Crystal	Case	Theory	Remark	Solute binding energy at the most stable site relative to a substitutional site in bulk Rh, negative if bound [eV]
Ni segregant at the Ta-terminated Rh(111)/WC-type TaN(0001) coincidence interface	one impurity atom per 1.00 nm², near-coincidence match of 16:13 surface cells, in-plane rotation 13.9°, misfit accommodated by straining TaN 1.5% and 1.5%	DFT-PBEsol	not checked against measurements; an idealized interface, with no sites tried inside the TaN	-0.29